First-principles data

Within PBEsol on r²SCAN geometries, Ir diffusion by exchange with a vacancy in ruthenium monosilicide (RuSi) (Pm-3m, no. 221) (on the Ru sublattice, in a pair with one Ru vacancy) (remark: not checked against measurements) is found to have a solute-vacancy binding energy (positive if they attract) of 0.22 eV.
Within r2SCAN, Ta diffusion by exchange with a vacancy in Al3Ni2 (P-3m1, no. 164) (on the Al sublattice, in a pair with one Al vacancy) (remark: not checked against measurements) is found to have a solute-vacancy binding energy (positive if they attract) of 0.31 eV.
Na migration by the vacancy mechanism in NbN (P-6m2) (on Nb's site, paired with a vacancy of Nb) was studied in PBEsol on r²SCAN geometries (remark: not checked against measurements; a structure wasn't relaxed in its final electronic state), where its solute-vacancy binding energy (positive if they attract) equals 0.63 eV.
Within PBEsol on r²SCAN geometries, Os diffusion by exchange with a vacancy in titanium(III) nitride (TiN) (Fm-3m, no. 225) (on the Ti sublattice, in a pair with one Ti vacancy) (remark: not checked against measurements) is found to have a solute-vacancy binding energy (positive if they attract) of 0.34 eV.